Computed values

Pd-Cu-Zn compound PdCu6Zn (space group P-6m2, #187), Ag on the Zn site (Ag_Zn), on 1 of 6 sublattice sites; DFT (r2SCAN); lattice constant a 5.171 Å; lattice constant c 4.234 Å; mean distance from the doped site to its 12 nearest neighbours 2.640 Å; change in volume per atom 0.638 %
CaRuRhC2 (space group I-4m2); DFT (LDA); computed band gap 0.00 eV
Rh-Pd-Ni compound RhPd4Ni4 (space group I4/mmm, #139), (110) surface, 11.2 Å thick layer; hybrid DFT (HSE06); computed band gap 0.00 eV
germanium dioxide (space group C2/m, #12), (100) surface, 13.7 Å thick layer; DFT (r2SCAN); electron affinity 5.75 eV